Task: estimate the DFT-PBEsol result for Pd$_2$PtLi in P4/mmm.
Answer: bulk modulus K 166 GPa

Task: estimate the PET-OMat-S (machine-learned potential) result for Co$_4$V$_3$TaSi$_4$ in Pm.
Answer: bulk modulus K 210 GPa

Q: What does MACE-MPA-0 (machine-learned potential) give for Hf$_2$PbSrO$_6$ in Imm2?
A: The bulk modulus K is 161 GPa.

Task: estimate the MACE-MPA-0 (machine-learned potential) result for PbSnCr$_6$ in Pm$\bar{3}$.
Answer: bulk modulus K 145 GPa

Task: estimate the WC result for La$_6$C$_2$BiSb in Fm$\bar{3}$m.
Answer: bulk modulus K 69 GPa

Task: estimate the DFT-PBEsol result for MoCaBa$_2$O$_6$ in I4/m.
Answer: bulk modulus K 122 GPa

Q: What does PET-OMat-S (machine-learned potential) give for Pd$_2$RuTiSi$_5$ in P3m1?
A: The bulk modulus K is 147 GPa.

Q: What does PET-OMAD-S (machine-learned potential) give for Ir$_7$Y$_4$Si$_6$ in Im$\bar{3}$m?
A: The bulk modulus K is 175 GPa.

Task: estimate the SevenNet-0 (machine-learned potential) result for AlFe$_4$Co$_8$Si$_3$ in Pm$\bar{3}$m.
Answer: bulk modulus K 217 GPa

Task: estimate the AM05 result for LaLiTe$_2$ in R$\bar{3}$m.
Answer: bulk modulus K 33 GPa

Task: estimate the PET-OMat-S (machine-learned potential) result for RhV$_5$Si$_2$ in P$\bar{4}$m2.
Answer: bulk modulus K 192 GPa

Task: estimate the DFT-PBEsol result for Sr3Ta2HfO9 in P-3m1.
Answer: bulk modulus K 189 GPa

Q: What does PET-OMAD-S+D3(BJ) (machine-learned potential) give for Ga$_2$B$_4$As$_3$Sb$_3$ in P3m1?
A: The bulk modulus K is 94 GPa.

Q: What does DFT-PBEsol give for Li2MgCoN2 in R3m (remark: not the ground state)?
A: The bulk modulus K is 113 GPa.

In experiments on BiVO4 (C2/c), the bulk modulus is 150 GPa.
Q: What does PET-MAD-S 1.6 (machine-learned potential) give for tetragonal zircon BVO in I4$_1$/amd?
A: The bulk modulus K is 114 GPa.

Q: What does MACE-MPA-0 (machine-learned potential) give for Mn3Ag4In in I4/mmm (remark: not the ground state)?
A: The bulk modulus K is 76 GPa.